DFT results

compound; symmetry; method; result
Si₅C₃Sn₂; Imm2; PBEsol; "density 4.440 g/cm³; mean distance to the nearest neighbour 2.075 Å; lattice constant a 3.102 Å; lattice constant b 22.47 Å; lattice constant c 4.442 Å; mean distance from Sn to its 4 nearest neighbours 2.875 Å"
AlZnCuNi; P4mm; r2SCAN; "density 7.335 g/cm³; mean distance to the nearest neighbour 2.480 Å; lattice constant a 2.892 Å; lattice constant c 5.807 Å; mean distance from the Ni site to its 14 nearest neighbours 2.655 Å"